DFT results

crystal  space group  method  result
Na2Ge4O9  C2  HSE06  theoretical smallest valence-to-conduction band separation at the same k-point 4.73 eV
Al2USi2  #65  r2SCAN  maximum local magnetic moment 1.72 μ_B; saturation magnetization 0.00 T; magnitude of the spin polarization at the Fermi level 0.0 %; energy gain of the FM state over the most stable alternative spin configuration -75 meV per magnetic atom